1. Ba-Hg compound BaHg [Pm-3m, #221], (110) slab, 11.6 Å film: DFT-PBE work function Φ 2.57 eV
2. SnPbGe2Se2S2 [Pm]: rVV10 calculated band gap E<sub>g</sub> 0.84 eV